Simulation summary

Ni2AlSi2 in P-3m1
functional: DFT (r2SCAN)
ΔH_f: -0.4 eV/atom

MnCu2Ag2ZnAl2 in P4mm, 1 + 1 superlattice
functional: DFT (LDA)
magnetization M: 0.4 μB/atom